According to r²SCAN+U+rVV10, Mn5O8 (space group C2/m) has a net spin moment of 0.00 μB/atom.

At the DFT-r2SCAN level, ZrInSn (space group I41/amd) shows a net spin moment of 0.00 μB/atom.

According to DFT-HSE06, orthorhombic InAl2N3 (space group Cmc2_1) has a net spin moment of 0.00 μB/atom.

At the r²SCAN+rVV10 level, NaSrAs (space group P-62m) shows a net spin moment of 0.00 μB/atom.